Calculated properties

compound & space group & method & result \\
\hline
SrLuCuTeSe2 & Cmcm & r2SCAN+rVV10 & average Bader charge of Sr 1.51 e; average Bader charge of Lu 1.88 e; average Bader charge of Cu 0.19 e; average Bader charge of Te -1.08 e; average Bader charge of Se -1.25 e \\
AgAu₉Cu₂ & #123 & DFT (r2SCAN) & average Bader charge of Cu 0.43 e; average Bader charge of Ag 0.29 e; average Bader charge of Au -0.13 e \\
BiCdI & #11 & r2SCAN+rVV10 & average Bader charge of Bi 0.00 e; average Bader charge of Cd 0.50 e; average Bader charge of I -0.50 e \\
Pd₃Rh & #221 & DFT (r2SCAN) & average Bader charge of Rh 0.10 e; average Bader charge of Pd -0.03 e \\
Cl₅Cs₃I₂Sr₂ & #139 & r2SCAN+rVV10 & average Bader charge of Cs 0.86 e; average Bader charge of Sr 1.59 e; average Bader charge of I -0.80 e; average Bader charge of Cl -0.84 e \\
Ga₂NiPt & #12 & DFT (r2SCAN) & average Bader charge of Ni -0.25 e; average Bader charge of Pt -0.83 e; average Bader charge of Ga 0.54 e \\
ZrWFe4 & F-43m & DFT (r2SCAN) & average Bader charge of Zr 1.52 e; average Bader charge of W -0.24 e; average Bader charge of Fe -0.32 e \\
As₃Ni₄Sr₂Zn & #115 & DFT (r2SCAN) & average Bader charge of Sr 1.36 e; average Bader charge of Ni -0.16 e; average Bader charge of Zn 0.13 e; average Bader charge of As -0.73 e \\
CaFeO3 & P-1 & r2SCAN+U & average Bader charge of Ca 1.63 e; average Bader charge of Fe 1.89 e; average Bader charge of O -1.17 e \\
ScPd3Pt & C2/m & DFT (r2SCAN) & average Bader charge of Sc 1.65 e; average Bader charge of Pd -0.33 e; average Bader charge of Pt -0.67 e \\
AlPd₁₂Sn₃ & #123 & DFT (r2SCAN) & average Bader charge of Pd -0.36 e; average Bader charge of Al 1.72 e; average Bader charge of Sn 0.87 e \\
CoPd₂ & #139 & DFT (r2SCAN) & average Bader charge of Co 0.49 e; average Bader charge of Pd -0.24 e \\
HfMgNiRh & #216 & DFT (r2SCAN) & average Bader charge of Mg 1.58 e; average Bader charge of Hf 1.55 e; average Bader charge of Ni -1.15 e; average Bader charge of Rh -1.98 e \\
FeSb₄ & #20 & DFT (r2SCAN) & average Bader charge of Fe -0.01 e; average Bader charge of Sb 0.00 e \\
BaZrO3 & Imma & DFT (r2SCAN) & average Bader charge of Ba 1.58 e; average Bader charge of Zr 2.64 e; average Bader charge of O -1.41 e \\
AgLa₃Zn & #63 & DFT (r2SCAN) & average Bader charge of La 0.87 e; average Bader charge of Ag -1.38 e; average Bader charge of Zn -1.22 e \\